First-principles data

transition-state theory on HSE06-D3(BJ)//r2SCAN+rVV10 with a ωB97M-V cluster correction gives the reaction Mg-O-H* + Ti(OMe)4 → Mg-O-Ti(OMe)3* + MeOH (next cycle's ligand exchange; following O-H* + MgCp2 → O-Mg(C5H5)* + CpH and then O-Mg(C5H5)* + H2O → O-Mg(OH)* + CpH; the grafted Mg is bonded to two O and one OH of the surface) on α-cristobalite SiO2(101) at a hydroxyl coverage of 4.9 nm⁻² (one OH per silanol Si) (1.63 nm² cell) (remark: r2SCAN+rVV10 missed its lab check on barriers; the products lie above the transition state; the starting surface has a lower form) a common logarithm of the rate coefficient in s⁻¹ for reaction from the adsorbed state at T = 100 °C of 1.4, a common logarithm of the rate coefficient in s⁻¹ for reaction from the adsorbed state at T = 200 °C of 3.8, a common logarithm of the rate coefficient in s⁻¹ for reaction from the adsorbed state at T = 300 °C of 5.3 and a common logarithm of the rate coefficient in s⁻¹ for reaction from the adsorbed state at T = 400 °C of 6.4.

transition-state theory on HSE06-D3(BJ)//r2SCAN+rVV10 predicts that the reaction F* + H* → HF(g) (recombinative desorption) at facing atoms of two dimer rows (Si-F and Si-H) on clean Si(001)-(2×1) apart from the reaction site (2.36 nm² cell) (remark: r2SCAN+rVV10 missed its lab check on barriers; a state with two lone dangling bonds may have a lower, spin-polarized form) has a log10 of the rate constant in s⁻¹ at 400 °C of -8.0, a log10 of the rate constant in s⁻¹ at 600 °C of -3.0, a log10 of the rate constant in s⁻¹ at 800 °C of 0.1 and a log10 of the rate constant in s⁻¹ at 1000 °C of 2.3.

transition-state theory on HSE06-D3(BJ)//r2SCAN+rVV10 gives the reaction In(CH3)2* + H* → InCH3* + CH4(g) (elimination from an adsorbed fragment; the group's CH3 leaves with the other site's H) at two bonded surface atoms (In-H and N-In(CH3)2) on otherwise clean (10-10)-oriented InN surface (1.61 nm² cell) (remark: not checked against measurements; a lower path may exist; the surface rearranged as it relaxed) a log10[k(400 °C)/s⁻¹], starting from the first state of the path of 0.4, a log10[k(550 °C)/s⁻¹], starting from the first state of the path of 2.8 and a log10[k(700 °C)/s⁻¹], starting from the first state of the path of 4.5.

transition-state theory on r2SCAN+rVV10 gives the reaction Ge2H6(g) → Ge2H5* + H* (dissociative adsorption) at neighbouring atoms of two dimers in one row (bare Ge and bare Ge) on clean Si(001)-(2×1) (2.36 nm² cell) (remark: this method missed its lab check on barriers) a log10 of the rate coefficient in s⁻¹ for crossing the barrier out of the adsorbed state at 800 °C of 9.9 and a log10 of the rate coefficient in s⁻¹ for crossing the barrier out of the adsorbed state at 1000 °C of 10.1.

transition-state theory on ωB97M-V//r2SCAN+rVV10 gives the reaction O-H* + O-TiBr3* → (O)2TiBr2* + HBr (later ligand exchange; following O-H* + TiBr4 → O-TiBr3* + HBr; the grafted Ti is bonded to one O and one OH of the surface) on hydroxylated anatase TiO2(001), with 4.7 terminal OH per nm² (1.28 nm² cell) (remark: r2SCAN+rVV10 missed its lab check on barriers) a log10 of the rate constant in s⁻¹ at 100 °C of 5.7, a log10 of the rate constant in s⁻¹ at 200 °C of 7.1, a log10 of the rate constant in s⁻¹ at 300 °C of 8.0 and a log10 of the rate constant in s⁻¹ at 400 °C of 8.7.

transition-state theory on r2SCAN+rVV10 predicts that the reaction NH3(g) → NH2* + H* (dissociative adsorption) at the two atoms of one dimer (bare Si and bare Si) on otherwise H-covered 3C-SiC(001)-2×1 (1.52 nm² cell) (remark: this method missed its lab check on barriers) has a log10 of the rate coefficient in s⁻¹ for crossing the barrier out of the adsorbed state at 1100 °C of 10.3, a log10 of the rate coefficient in s⁻¹ for crossing the barrier out of the adsorbed state at 1350 °C of 10.7 and a log10 of the rate coefficient in s⁻¹ for crossing the barrier out of the adsorbed state at 1600 °C of 11.0.

transition-state theory on ωB97M-V//r2SCAN+rVV10 predicts that the etch step *Ga + *OH + HCl(g) + H2O(g) → *Ga-Cl + H2O(g) + H2O(g) (HCl turning OH into H2O, with H2O as the proton's relay) on GaN(0001) with 75% of the surface Ga atoms terminated by OH and 25% by H2O (1.05 nm² cell) (remark: not checked against measurements; a barrierless path may exist; the polar slab has an unscreened field; the products lie above the transition state; the saddle may be that of another motion; the surface is metastable, as it has a lower form) has a log10 k (k in s⁻¹) at 25 °C, starting from an intermediate of 3.6, a log10 k (k in s⁻¹) at 250 °C, starting from an intermediate of 7.8 and a log10 k (k in s⁻¹) at 600 °C, starting from an intermediate of 10.0.

transition-state theory on rev-vdW-DF2//r2SCAN+rVV10 gives the reaction N-Zr(C5H5)(NH2)2* + NH3 → N-Zr(NH2)3* + CpH (co-reactant's ligand exchange; following N-H* + ZrCp(NMe2)3 → N-Zr(C5H5)(NMe2)2* + HNMe2 and then N-Zr(C5H5)(NMe2)2* + NH3 → N-Zr(C5H5)(NH2)(NMe2)* + HNMe2 and then N-Zr(C5H5)(NH2)(NMe2)* + NH3 → N-Zr(C5H5)(NH2)2* + HNMe2; the grafted Zr is bonded to one NH of the surface) on β-Si3N4(0001) with 6.0 NH2 and 6.0 NH per nm² (1.50 nm² cell) (remark: r2SCAN+rVV10 missed its lab check on barriers; a higher saddle may lie on the way) a common logarithm of the rate coefficient in s⁻¹ for reaction from the adsorbed state at T = 300 °C of -1.3 and a common logarithm of the rate coefficient in s⁻¹ for reaction from the adsorbed state at T = 400 °C of 1.1.

transition-state theory on HSE06-D3(BJ)//r2SCAN+rVV10 predicts that the reaction O-H* + SnCl4 → O-SnCl3* + HCl (first ligand exchange) on hydroxylated monoclinic HfO2(-111), with 2.3 terminal OH and 2.3 bridging OH per nm² (1.31 nm² cell) (remark: r2SCAN+rVV10 missed its lab check on barriers; a lower path may exist) has a common logarithm of the rate coefficient in s⁻¹ for reaction from the adsorbed state at T = 100 °C of -1.7, a common logarithm of the rate coefficient in s⁻¹ for reaction from the adsorbed state at T = 200 °C of 1.4, a common logarithm of the rate coefficient in s⁻¹ for reaction from the adsorbed state at T = 300 °C of 3.4 and a common logarithm of the rate coefficient in s⁻¹ for reaction from the adsorbed state at T = 400 °C of 4.8.

transition-state theory on r2SCAN+rVV10 predicts that the reaction Zn(CH3)2(g) → ZnCH3* + CH3* (dissociative adsorption; ZnCH3 goes to the P atom and CH3 to the In atom) at two top atoms that face each other across a trough (bare In and bare P) on bare InP(110) surface (1.47 nm² cell) (remark: this method missed its lab check on barriers) has a log10 of the rate coefficient in s⁻¹ for crossing the barrier out of the adsorbed state at 400 °C of 11.4, a log10 of the rate coefficient in s⁻¹ for crossing the barrier out of the adsorbed state at 550 °C of 11.7 and a log10 of the rate coefficient in s⁻¹ for crossing the barrier out of the adsorbed state at 700 °C of 12.0.

transition-state theory on HSE06-D3(BJ)//r2SCAN+rVV10 gives the etch step *OH + *OH → *O + H2O(g) (H2O forming from OH and a neighbouring OH; once the site has reacted with 2 HF) on bare α-Al2O3(1-102) (1.22 nm² cell) (remark: not checked against measurements; the initial surface may have a lower form; the products lie above the transition state) a log10(k/s⁻¹) for barrier crossing at 25 °C of -12.5, a log10(k/s⁻¹) for barrier crossing at 250 °C of -1.3 and a log10(k/s⁻¹) for barrier crossing at 600 °C of 4.7.

transition-state theory on r2SCAN+rVV10 predicts that the ligand transfer F* + SiCl(CH3)3 → Cl* + SiF(CH3)3, which hands Cl to a top Al atom (originally bonded to 4 F and 2 O) on AlOF in the amorphous phase (1.39 nm² cell) (remark: this method missed its lab check on barriers; one site of one small amorphous model; the starting site has a lower form) has a log10 of the unimolecular rate constant in s⁻¹ at 150 °C, adsorbed state to transition state of -0.3, a log10 of the unimolecular rate constant in s⁻¹ at 250 °C, adsorbed state to transition state of 2.2 and a log10 of the unimolecular rate constant in s⁻¹ at 350 °C, adsorbed state to transition state of 3.9.